gaseous Ru(CO)4(NMe3)⁺ (cation of: tetracarbonyl(trimethylamine)ruthenium) was studied in ωB97M-V//ωB97X-D3(BJ), where its spin degeneracy of the electronic ground state equals 2.

gaseous [Ag(iPr-amd)]2 (iPr-amd: N,N'-diisopropylacetamidinato) was studied in ωB97M-V//PBE0-D3(BJ), where its ground-spin-state multiplicity equals 1.

Within ωB97M-V//ωB97X-D3(BJ), gaseous Mo(C2Me2)(CO)4⁺ (cation of: (2-butyne)tetracarbonylmolybdenum) is found to have a spin degeneracy of the electronic ground state of 2.

Within ωB97M-V//ωB97X-D3(BJ), gaseous W(CO)2(N2)⁺ (cation of: dicarbonyl(dinitrogen)tungsten) is found to have a spin degeneracy of the electronic ground state of 4.

Within ωB97M-V//ωB97X-D3(BJ), gaseous PtBr2(CO)2⁺ (cation of: dibromodicarbonylplatinum) is found to have a spin degeneracy of the electronic ground state of 2.

gaseous Ru(cod)⁺ (cation of: (1,5-cyclooctadiene)ruthenium) was studied in ωB97M-V//ωB97X-D3(BJ), where its spin degeneracy of the electronic ground state equals 2.

gaseous CoHF2⁺ (rearranged, cation of: difluorohydridocobalt) was studied in ωB97M-V//ωB97X-D3(BJ), where its spin degeneracy of the electronic ground state equals 4.

gaseous CoF2⁺ (cation of: cobalt difluoride) was studied in ωB97M-V//ωB97X-D3(BJ), where its spin degeneracy of the electronic ground state equals 5.